V_S–2H complex near the a-HfO₂/monolayer WS₂ interface, defect depth 1.5 Å from interface 1, host monolayer WS₂ by HSE06+D3(BJ) (remark: one site in one model; the passivant doesn't stay bonded at the defect; its depth differs with its charge; not checked against measurements) -> binding energy (positive if bound) relative to 2 separate atoms of interstitial H 0.4 Å into the monolayer WS2 (Fermi level at the VBM of monolayer WS2) -0.25 eV, binding energy (positive if bound) relative to 2 separate atoms of interstitial H 0.4 Å into the monolayer WS2 (Fermi level at mid-gap of monolayer WS2) -0.25 eV
grain boundary diffusion of P in bcc Mo along the Σ3(111)[11̄0] symmetric tilt boundary by r²SCAN (remark: this method missed its lab check) -> activation energy including any defect formation (along [1-10]) 2.25 eV, activation energy including any defect formation (along [11-2]) 2.25 eV, activation energy in the easiest direction minus the bulk's -1.79 eV, activation energy in the easiest direction minus the bulk's, plus the segregation energy -3.61 eV